Computed values

Crystal & Symmetry & System & Functional & Result \\
\hline
trigonal Pt$_3$Pd$_3$GeSi$_2$ & P3, #143 & neutral O interstitial defect (O$_{\mathrm{i}}$), 27-atom simulation cell & GGA-PBEsol & electronic DOS in a window of about ±0.4 eV centered on the Fermi energy 0.296 states/eV per atom \\
monoclinic Ta$_2$SnO$_6$ (010) & C2/m, #12 & 3.8 Å thick film & HISS & computed band gap 3.38 eV \\